Calculations on the surface reaction RuO2_ads → RuO_ads + O_ads on Ru(0001) with 3.9 × 10¹⁴ cm⁻² of preadsorbed C (supercell area of 1.02 nm²) with harmonic transition-state theory on RPBE//rev-vdW-DF2 (remark: the search may have missed a lower arrangement of the layer) yield a log₁₀ of the forward rate constant kf (s⁻¹) at 200 °C of 9.5, a log₁₀ of the forward rate constant kf (s⁻¹) at 300 °C of 10.1 and a log₁₀ of the forward rate constant kf (s⁻¹) at 400 °C of 10.6.

With harmonic transition-state theory on r2SCAN+rVV10//rev-vdW-DF2, we obtain for the reaction Al(CH3CH(CH3)O)(C2H5)* → Al(CH3CH(CH3)O)* + C2H5* on Al-terminated Al3Ti(110) (remark: the same calculation in rev-vdW-DF2 missed its lab check on barriers) a log₁₀ of the forward rate constant kf (s⁻¹) at 200 °C of 3.3, a log₁₀ of the forward rate constant kf (s⁻¹) at 300 °C of 5.2, a log₁₀ of the forward rate constant kf (s⁻¹) at 400 °C of 6.4 and a log10 of the reverse rate constant in s⁻¹ at 300 °C, per site at unit coverages of 13.0.